First-principles data

Task: estimate the DFT-r2SCAN result for the (111) Cr2GeS4 surface (space group Fd-3m) (terminated by a half-occupied layer of Cr, with Ge beneath).
Answer: surface energy 0.4 J m⁻²

Task: estimate the r2SCAN+rVV10 result for the (100) C10H20CaN2O8S2 surface (space group P-1) (O-terminated, with H (out of OH), a half-occupied layer of H, S, C, H, O (out of OH), 2 H, O, C and H beneath).
Answer: surface energy 0.3 J m⁻²

Task: estimate the DFT-r2SCAN result for a (110)-oriented surface of yttrium dialuminide (YAl2) (space group Fd-3m) (terminated by a half-occupied layer of Al, with YAl beneath).
Answer: surface energy 1.4 J m⁻²

Task: estimate the DFT-r2SCAN result for the (001) surface of KReO4 (space group I41/a) (ending in 2 O over KRe).
Answer: surface energy 0.2 J m⁻²

Q: What does DFT-r2SCAN give for a (10-10)-oriented surface of tin niobium sulfide SnNbS2 (space group P63/mmc) (Nb-terminated, with Sn2S4 beneath)?
A: The surface energy is 1.0 J m⁻².

Q: What does DFT-r2SCAN give for the (105) intermetallic Sc5NiZn4 surface (space group P4/mmm) (Sc5NiZn4-terminated, with Sc5NiZn4 beneath)?
A: The surface energy is 1.4 J m⁻².

Q: What does DFT-r2SCAN give for a (120)-oriented surface of gadolinium tungsten oxide Gd2WO6 (space group P212121) (terminated by 2 O, with O beneath)?
A: The surface energy is 1.0 J m⁻².

Task: estimate the DFT-r2SCAN result for a (010)-oriented surface of palladium boride Pd4B (space group C2/c) (terminated by 2 Pd, with B beneath).
Answer: surface energy 1.6 J m⁻²

Q: What does r2SCAN+U give for the (010) SrNi2(PO4)2 surface (space group P-1) (NiO-terminated, with O, O, P and O beneath)?
A: The surface energy is 0.8 J m⁻².

Task: estimate the r2SCAN+rVV10 result for the (001) surface of GeS2 (space group P42/nmc) (ending in S over Ge).
Answer: surface energy 0.2 J m⁻²

Task: estimate the DFT-r2SCAN result for the (10-11) β-triberyllium dinitride surface (terminated by a half-occupied layer of N, with 2 Be beneath).
Answer: surface energy 1.9 J m⁻²

Task: estimate the DFT-r2SCAN result for the (10-11) Mo6Co7 μ phase surface (Mo-terminated, with Co beneath).
Answer: surface energy 3.0 J m⁻²

Q: What does r2SCAN+U+rVV10 give for the (001) β-K2SO4-type dirubidium tetrachlorocobaltate surface (Rb-terminated, with 2 Cl, pattern: 2 of 2 that end so beneath)?
A: The surface energy is 0.2 J m⁻².

Task: estimate the DFT-r2SCAN result for the (210) rocksalt burnt lime surface (CaO-terminated, with CaO beneath).
Answer: surface energy 1.3 J m⁻²
When CaO (Fm-3m) is measured, the mean surface energy is 1.31 J/m² (heat of solution).

Q: What does DFT-r2SCAN give for a (100)-oriented surface of barium rhodium germanide BaRhGe3 (space group I4mm) (BaRhGe3-terminated, with BaRhGe3 beneath)?
A: The surface energy is 0.8 J m⁻².

Task: estimate the r2SCAN+rVV10 result for the (121) Sr4Te3S surface (space group P2/c) (Sr-terminated, with Sr2Te3S beneath).
Answer: surface energy 0.4 J m⁻²

Q: What does DFT-r2SCAN give for the (100) intermetallic Y2AuIn surface (space group P4/mmm) (terminated by a half-occupied layer of Y, with AuIn beneath)?
A: The surface energy is 1.4 J m⁻².

Task: estimate the DFT-r2SCAN result for the (111) intermetallic EuTl3 surface (space group Pm-3m) (EuTl3-terminated, with EuTl3 beneath).
Answer: surface energy 0.5 J m⁻²

Task: estimate the DFT-r2SCAN result for the (110) surface of BaCuF4 (space group Cmc21) (ending in F over Ba).
Answer: surface energy 0.6 J m⁻²

Task: estimate the DFT-r2SCAN result for the (311) surface of BaLu2O4 (space group Fd-3m) (ending in half a plane of Lu over 2 O).
Answer: surface energy 1.1 J m⁻²

Task: estimate the DFT-r2SCAN result for the (01-12) intermetallic Co2Ir3 surface (space group R-3m) (Ir-terminated, with Co, Ir and Co beneath).
Answer: surface energy 2.6 J m⁻²

Q: What does DFT-r2SCAN give for a (101)-oriented surface of strontium aluminum ruthenium oxide Sr4AlRuO8 (space group Cmmm) (Sr4AlRuO8-terminated, with Sr4AlRuO8 beneath)?
A: The surface energy is 1.3 J m⁻².

Q: What does DFT-r2SCAN give for the (112) intermetallic La2IrPd3Ga4 surface (space group P-4m2) (PdGa-terminated, with La2IrPdGa2 beneath)?
A: The surface energy is 1.1 J m⁻².

Q: What does DFT-r2SCAN give for the (101) Sc4AsS3 surface (space group I4/mmm) (terminated by a half-occupied layer of ScS, with ScS and ScAs beneath)?
A: The surface energy is 1.0 J m⁻².

Q: What does DFT-r2SCAN give for the (001) intermetallic BaPd surface (space group Cmcm) (terminated by a half-occupied layer of BaPd, with BaPd beneath)?
A: The surface energy is 0.7 J m⁻².

Q: What does DFT-r2SCAN give for the (100) intermetallic SrIrPtSn2 surface (space group P4/nmm) (SrIrPtSn2-terminated, with SrIrPtSn2 beneath)?
A: The surface energy is 0.9 J m⁻².

Q: What does DFT-r2SCAN give for the (100) surface of Gd2AlGe2 (space group C2/c) (ending in half a plane of Al over Ge)?
A: The surface energy is 1.1 J m⁻².

Q: What does DFT-r2SCAN give for a (011)-oriented surface of calcium palladium phosphide CaPd5P2 (space group Immm) (terminated by a half-occupied layer of Ca, with Pd beneath)?
A: The surface energy is 1.3 J m⁻².

Task: estimate the DFT-r2SCAN result for a (10-11)-oriented surface of strontium fluorapatite (Sr5(PO4)3F) (terminated by a half-occupied layer of O, with Sr, a half-occupied layer of O and O beneath).
Answer: surface energy 0.8 J m⁻²

Task: estimate the DFT-r2SCAN result for the (001) surface of CaMgAg (space group Pnma) (ending in Ca over Ag).
Answer: surface energy 0.8 J m⁻²

Task: estimate the r2SCAN+U result for a (010)-oriented surface of yttrium molybdenum oxide Y4Mo4O11 (space group Pbam) (Y-terminated, with Y and 4 O beneath).
Answer: surface energy 1.5 J m⁻²

Task: estimate the DFT-r2SCAN result for the (010) intermetallic GdAu surface (space group Cmcm) (Gd-terminated, with Au beneath).
Answer: surface energy 1.0 J m⁻²